* CdHgSTe (R3m), (11-20)-oriented surface, 8.7 Å thick film: HSE06 computed direct band gap 1.704 eV